Calculated properties

Calculations on Hf2Ta2Pd intermetallic (No. 139) with r2SCAN meta-GGA yield a Fermi-level DOS including spin-orbit effects of 0.82 per eV per atom.
With r2SCAN meta-GGA, we obtain for CrMn2Ir intermetallic (No. 123) a Fermi-level DOS including spin-orbit effects of 0.33 per eV per atom and an atomisation energy per atom including spin-orbit effects of 4.42 eV per atom.
With r2SCAN meta-GGA, we obtain for MgPt5Au2 intermetallic (No. 139) a Fermi-level DOS including spin-orbit effects of 0.83 per eV per atom.
With r2SCAN meta-GGA, we obtain for the copper platinum selenide Cu3Pt3Se8 (No. 166) a Fermi-level DOS including spin-orbit effects of 0.29 per eV per atom.
With r2SCAN meta-GGA, we obtain for HfZr3BN3 (Pm-3m) a Fermi-level DOS including spin-orbit effects of 0.29 per eV per atom and an atomisation energy per atom including spin-orbit effects of 7.06 eV per atom.
Calculations on the lithium chromium osmium oxide Li2CrOsO6 (No. 14) with r2SCAN meta-GGA yield a Fermi-level DOS including spin-orbit effects of 0.22 per eV per atom and an atomisation energy per atom including spin-orbit effects of 4.93 eV per atom.
With r²SCAN+rVV10, we obtain for wurtzite mercury telluride (No. 186) a Fermi-level DOS including spin-orbit effects of 0.00 per eV per atom.
With r2SCAN meta-GGA, we obtain for Ta2WMo intermetallic (No. 225) a Fermi-level DOS including spin-orbit effects of 0.73 per eV per atom.
Calculations on Ag2SbSe2S (No. 36) with r²SCAN+rVV10 yield a Fermi-level DOS including spin-orbit effects of 0.75 per eV per atom.
Calculations on Ba7Au4Zn intermetallic (No. 8) with r2SCAN meta-GGA yield a Fermi-level DOS including spin-orbit effects of 0.69 per eV per atom.
With r2SCAN meta-GGA, we obtain for HfRu4Sn3 intermetallic (No. 139) a Fermi-level DOS including spin-orbit effects of 0.20 per eV per atom.
With r²SCAN+rVV10, we obtain for Ba2CeMg2Bi4 intermetallic (No. 12) a Fermi-level DOS including spin-orbit effects of 0.19 per eV per atom.
With r2SCAN meta-GGA, we obtain for Ti5Ta5Si6 (Amm2) a Fermi-level DOS including spin-orbit effects of 0.68 per eV per atom and an atomisation energy per atom including spin-orbit effects of 6.25 eV per atom.
With r2SCAN meta-GGA, we obtain for W2Co5Rh intermetallic (No. 38) a Fermi-level DOS including spin-orbit effects of 0.60 per eV per atom and an atomisation energy per atom including spin-orbit effects of 5.40 eV per atom.
Calculations on Ba2RhSn6 intermetallic (No. 164) with r2SCAN meta-GGA yield a Fermi-level DOS including spin-orbit effects of 0.38 per eV per atom.
Calculations on the vanadium silver antimonide V2Ag3Sb4 (No. 194) with r2SCAN meta-GGA yield a Fermi-level DOS including spin-orbit effects of 0.38 per eV per atom.
With r2SCAN meta-GGA, we obtain for the radium ytterbium silver sulfide RaYbAgS3 (No. 12) a Fermi-level DOS including spin-orbit effects of 0.84 per eV per atom.
With r²SCAN+rVV10, we obtain for La4Sb3S (No. 13) a Fermi-level DOS including spin-orbit effects of 0.30 per eV per atom.
With r2SCAN meta-GGA, we obtain for the calcium palladium platinum phosphide Ca2Pd2Pt4P (No. 139) a Fermi-level DOS including spin-orbit effects of 0.47 per eV per atom.
Calculations on Au13Ga2 (P-1) with r2SCAN meta-GGA yield a Fermi-level DOS including spin-orbit effects of 0.30 per eV per atom.
With r²SCAN+rVV10, we obtain for Ba5GaI4 (I4/m) a Fermi-level DOS including spin-orbit effects of 0.34 per eV per atom.
Calculations on CoTeSe (No. 198) with r2SCAN meta-GGA yield a Fermi-level DOS including spin-orbit effects of 0.31 per eV per atom.
With r2SCAN meta-GGA, we obtain for ditantalum boride (Ta2B) (No. 140) a Fermi-level DOS including spin-orbit effects of 0.44 per eV per atom and an atomisation energy per atom including spin-orbit effects of 7.67 eV per atom.
Calculations on Mg5In6Bi intermetallic (No. 71) with r2SCAN meta-GGA yield a Fermi-level DOS including spin-orbit effects of 0.40 per eV per atom.
Calculations on the scandium rhodium palladium antimonide ScRhPdSb (No. 216) with r2SCAN meta-GGA yield a Fermi-level DOS including spin-orbit effects of 0.51 per eV per atom.
With r2SCAN meta-GGA, we obtain for NbPt2Cu intermetallic (No. 123) a Fermi-level DOS including spin-orbit effects of 0.59 per eV per atom and an atomisation energy per atom including spin-orbit effects of 5.63 eV per atom.
Calculations on CrPt6Al intermetallic (No. 123) with r2SCAN meta-GGA yield a Fermi-level DOS including spin-orbit effects of 1.03 per eV per atom and an atomisation energy per atom including spin-orbit effects of 5.24 eV per atom.
With r2SCAN meta-GGA, we obtain for the strontium palladium tin phosphide SrPd4SnP2 (No. 123) a Fermi-level DOS including spin-orbit effects of 0.40 per eV per atom.
With r2SCAN meta-GGA, we obtain for Ca8RhSn2 intermetallic (No. 12) a Fermi-level DOS including spin-orbit effects of 0.47 per eV per atom.
With r2SCAN meta-GGA, we obtain for Hf5MnSn2 intermetallic (No. 140) a Fermi-level DOS including spin-orbit effects of 0.59 per eV per atom.
With r2SCAN meta-GGA, we obtain for Ta2VB2 (P4/mbm) a Fermi-level DOS including spin-orbit effects of 0.29 per eV per atom and an atomisation energy per atom including spin-orbit effects of 7.23 eV per atom.
Calculations on the rubidium potassium mercury arsenide RbKHg2As2 (No. 164) with r²SCAN+rVV10 yield a Fermi-level DOS including spin-orbit effects of 0.016 per eV per atom.